Mn$_2$ZnAs$_2$ (space group P$\bar{3}$m1, no. 164); r²SCAN; cohesive energy 3.05 eV per atom
Bi$_2$Ga$_4$O$_9$ (space group Pbam, no. 55); r²SCAN; cohesive energy 4.61 eV per atom
Pd$_3$Si (space group Pnma, no. 62), on the r2SCAN structure; RPA; cohesive energy 4.37 eV per atom
monoclinic CuF$_2$; r²SCAN; cohesive energy 3.72 eV per atom [lab value: cohesive energy 3.55 eV per atom (heats of formation)]
CeB$_6$ (space group Pm$\bar{3}$m, no. 221); r²SCAN; cohesive energy 6.44 eV per atom
PtHg (space group P4/mmm, no. 123); r2SCAN+rVV10; cohesive energy 3.48 eV per atom
EuBiW$_2$O$_9$ (space group Pnma, no. 62); r2SCAN+rVV10; cohesive energy 6.06 eV per atom
Sr$_4$V$_2$O$_4$(Se$_2$O$_5$)(SeO$_3$)$_4$ (space group Fdd2, no. 43); r2SCAN+rVV10; cohesive energy 4.81 eV per atom
Cs$_3$Nb$_2$AsSe$_{11}$ (space group Cc, no. 9); r²SCAN; cohesive energy 3.59 eV per atom
hexagonal LaBr$_3$ (space group P6$_3$/m, no. 176); r²SCAN; cohesive energy 4.28 eV per atom [lab value: cohesive energy 4.32 eV per atom (heats of formation)]
B2 ZrRu (space group Pm-3m); r²SCAN; cohesive energy 6.70 eV per atom
orthorhombic KClO$_4$; r2SCAN+rVV10; cohesive energy 3.07 eV per atom
YAg$_2$ (space group I4/mmm, no. 139); r²SCAN; cohesive energy 3.61 eV per atom
tetragonal zircon BiVO4 (space group I41/amd); r²SCAN; cohesive energy 5.17 eV per atom
Ag2MoO4 (space group Fd-3m); r2SCAN+rVV10; cohesive energy 4.72 eV per atom
orthorhombic Ta$_3$N$_5$; r²SCAN; cohesive energy 7.22 eV per atom